Calculated properties

free-standing (011) slab of polar orthorhombic (Pca21) ZrO2 with 16 cation layers, polar axis ∥ c, adsorbate-free, P+ and P− faces refer to the as-cut slab; r²SCAN+rVV10 (remark: not checked against measurements; the film left that phase as it relaxed, and what it became depends on the search); excess stress per surface in the direction of the 5.27 Å cell edge (positive values tensile): -6.07 N/m; excess in-plane normal force per unit width per face perpendicular to the 5.27 Å cell edge (positive in tension): 12.33 N/m; absolute excess shear stress per surface along the 5.27 Å lattice vector: 0.03 N/m